r2SCAN predicts that Zr substituting for Hf in HfTaV2Ge2 (P4mm) (1 in 4) has a density of states within about 0.4 eV of the Fermi level of 0.433 states/eV per atom.